rhombohedral N1 Ni1 S1 Y1 (R3̄m, no. 166) by r²SCAN (remark: doubtful: it includes the strain energy of another functional's geometry) -> heat of formation -0.83 eV/atom
rhombohedral As2 Ga7 P2 Sb3 (R3m, no. 160) by LDA (remark: doubtful: it includes the strain energy of another functional's geometry) -> heat of formation -0.20 eV/atom